1. amorphous In-Ga-Zn-O (In:Ga:Zn = 1:4:1), Ga atom (bonded to 4 O; 3.98 Å from the defect) at an O vacancy holding one H (charge +1; as H on metal; the missing O was bonded to 1 In and 2 Ga; nearest metals Ga at 1.8 Å, Ga at 1.9 Å, In at 2.4 Å, Ga at 3.2 Å and Ga at 3.5 Å): HSE06 on r²SCAN geometries (remark: such values missed their lab check; a learned potential made the glass) ⁷¹Ga quadrupole coupling C_Q (eQV_zz/h) -21.3 MHz
2. amorphous In-Ga-Zn-O (In:Ga:Zn = 1:2:1), Ga atom (bonded to 4 O; 3.46 Å from the defect) at interstitial H (charge -1; as H on metal; nearest metals Zn at 1.6 Å, Zn at 1.8 Å, Zn at 2.9 Å, In at 3.3 Å and Ga at 3.5 Å): DFT (r2SCAN) (remark: such values missed their lab check; a learned potential made the glass; usually not the lowest form at this charge; includes a lasting rearrangement of the glass) ⁷¹Ga quadrupole coupling C_Q (eQV_zz/h) 14.7 MHz, asymmetry parameter of the nuclear quadrupole interaction 0.72
3. amorphous In-Ga-O with In:Ga = 2:1, Ga atom (bonded to 5 O at 1.85 to 2.26 Å), defect-free, quenched sample 5: r²SCAN with semicore states (remark: such values missed their lab check; a learned potential made the glass) ⁷¹Ga quadrupole coupling C_Q (eQV_zz/h) 15.8 MHz
4. amorphous Ga-Zn-O with Ga:Zn = 2:1, Ga atom (bonded to 5 O at 1.84 to 2.30 Å), defect-free, quenched sample 8: LAK on r²SCAN geometries (remark: such values missed their lab check; a learned potential made the glass) ⁷¹Ga quadrupole coupling C_Q (eQV_zz/h) -14.6 MHz
5. amorphous In-Ga-O with In:Ga = 1:2, Ga atom (bonded to 5 O; 3.48 Å from the defect) at an O vacancy holding one H (charge -1; as H on metal; the missing O was bonded to 1 In and 3 Ga; nearest metals Ga at 1.7 Å, Ga at 1.9 Å, Ga at 2.2 Å, In at 2.5 Å and Ga at 3.4 Å): DFT (r2SCAN) (remark: such values missed their lab check; a learned potential made the glass; it may ionize in a larger cell; metals trap two of the electrons, and in HSE06 such forms are almost never as stable as charge +1) ⁷¹Ga quadrupole coupling C_Q (eQV_zz/h) 19.6 MHz, asymmetry parameter of the nuclear quadrupole interaction 0.58
6. amorphous In-Ga-Zn oxide (In:Ga:Zn = 10:1:1), Ga atom (bonded to 4 O; 2.57 Å from the defect) at interstitial H (charge -1; as H on metal; nearest metals In at 1.9 Å, In at 2.1 Å, Ga at 2.3 Å, Ga at 2.6 Å and In at 2.8 Å): LAK on r²SCAN geometries (remark: such values missed their lab check; a learned potential made the glass; usually not the lowest form at this charge) ⁷¹Ga quadrupole coupling C_Q (eQV_zz/h) 17.0 MHz
7. amorphous In-Ga oxide (In:Ga = 3:1), Ga atom (bonded to 5 O at 1.88 to 2.03 Å), defect-free, quenched sample 7: r²SCAN with semicore states (remark: such values missed their lab check; a learned potential made the glass) ⁷¹Ga quadrupole coupling C_Q (eQV_zz/h) -21.5 MHz
8. amorphous In-Ga-O with In:Ga = 1:5, Ga atom (bonded to 5 O at 1.90 to 2.02 Å), defect-free, quenched sample 5: r²SCAN with semicore states (remark: such values missed their lab check; a learned potential made the glass) ⁷¹Ga quadrupole coupling C_Q (eQV_zz/h) 15.7 MHz
9. amorphous Ga-Zn oxide (Ga:Zn = 5:1), Ga atom (bonded to 4 O; 3.97 Å from the defect) at interstitial H (charge -1; as H on metal; nearest metals Ga at 1.6 Å, Ga at 2.7 Å, Ga at 3.2 Å, Ga at 3.2 Å and Zn at 3.4 Å): DFT (r2SCAN) (remark: such values missed their lab check; a learned potential made the glass; usually not the lowest form at this charge; includes a lasting rearrangement of the glass; the sign means little, as η is near 1) ⁷¹Ga quadrupole coupling C_Q (eQV_zz/h) 13.9 MHz, asymmetry parameter of the nuclear quadrupole interaction 0.97
10. a-Ga2O3, Ga atom (bonded to 4 O; 3.60 Å from the defect) at an O vacancy (charge 0; the missing O was bonded to 3 Ga; nearest metals Ga at 1.4 Å, Ga at 1.6 Å, Ga at 2.3 Å, Ga at 3.1 Å and Ga at 3.6 Å): DFT (r2SCAN) (remark: such values missed their lab check; a learned potential made the glass; the sign means little, as η is near 1) ⁷¹Ga quadrupole coupling C_Q (eQV_zz/h) 17.3 MHz, asymmetry parameter of the nuclear quadrupole interaction 0.96
11. amorphous In-Ga-Zn-O (In:Ga:Zn = 5:1:6), Ga atom (bonded to 4 O; 3.88 Å from the defect) at an O vacancy with one H 2.7 Å away (charge -1; as H on metal; the missing O was bonded to 2 In and 2 Zn; the metals nearest to the vacant site are In at 1.7 Å, Zn at 1.9 Å, In at 2.0 Å, Zn at 2.7 Å and Ga at 3.6 Å): HSE06 on r²SCAN geometries (remark: such values missed their lab check; a learned potential made the glass; it may ionize in a larger cell; metals trap two of the electrons, and in HSE06 such forms are almost never as stable as charge +1) ⁷¹Ga quadrupole coupling C_Q (eQV_zz/h) 7.7 MHz
12. amorphous In-Ga-Zn-O (In:Ga:Zn = 2:3:1), Ga atom (neighbours O at 1.85, 1.86, 1.93 and 1.94 Å; H at 1.87 Å; nearest metal Zn at 2.86 Å; 1.87 Å from the defect) at interstitial H (charge -1; as H on metal; nearest metals Ga at 1.9 Å, In at 1.9 Å, Ga at 3.0 Å, Ga at 3.2 Å and Ga at 3.3 Å): DFT (r2SCAN) (remark: such values missed their lab check; a learned potential made the glass; usually not the lowest form at this charge) ⁷¹Ga quadrupole coupling C_Q (eQV_zz/h) -21.6 MHz, asymmetry parameter of the nuclear quadrupole interaction 0.68
13. amorphous In-Ga-Zn oxide (In:Ga:Zn = 1:3:6), Ga atom (bonded to 4 O; 3.47 Å from the defect) at interstitial H (charge -1; as a hydroxyl; nearest metals Zn at 2.2 Å, Zn at 2.4 Å, Ga at 2.4 Å, Zn at 2.7 Å and Zn at 2.8 Å): DFT (r2SCAN) (remark: such values missed their lab check; a learned potential made the glass; metals trap two of the electrons, and in HSE06 such forms are almost never as stable as charge +1; includes a lasting rearrangement of the glass) ⁷¹Ga quadrupole coupling C_Q (eQV_zz/h) 15.9 MHz, asymmetry parameter of the nuclear quadrupole interaction 0.34
14. amorphous InGaZnO4 (cooled at 270 K/ps), Ga atom (bonded to 4 O; 3.14 Å from the defect) at an O vacancy (charge +2; the missing O was bonded to 1 In, 1 Ga and 1 Zn; nearest metals Zn at 1.9 Å, In at 2.2 Å, Zn at 2.5 Å, Ga at 3.1 Å and Zn at 3.4 Å): HSE06 on r²SCAN geometries (remark: such values missed their lab check; a learned potential made the glass; includes a lasting rearrangement of the glass) ⁷¹Ga quadrupole coupling C_Q (eQV_zz/h) -21.9 MHz
15. amorphous In-Ga-O with In:Ga = 1:1, Ga atom (bonded to 5 O at 1.84 to 2.18 Å), defect-free, quenched sample 8: LAK on r²SCAN geometries (remark: such values missed their lab check; a learned potential made the glass) ⁷¹Ga quadrupole coupling C_Q (eQV_zz/h) 15.7 MHz
16. amorphous Ga-Zn-O with Ga:Zn = 1:2, Ga atom (bonded to 4 O; 3.88 Å from the defect) at interstitial H (charge +1; as a hydroxyl; nearest metals Zn at 2.3 Å, Zn at 2.4 Å, Ga at 2.5 Å, Zn at 2.8 Å and Zn at 3.0 Å): LAK on r²SCAN geometries (remark: such values missed their lab check; a learned potential made the glass) ⁷¹Ga quadrupole coupling C_Q (eQV_zz/h) -18.0 MHz